formula  symmetry  theory  heat of formation [eV/atom]
Lu-Ni-Zn compound LuNiZn4  F-43m, No. 216  DFT-HSE06  -0.17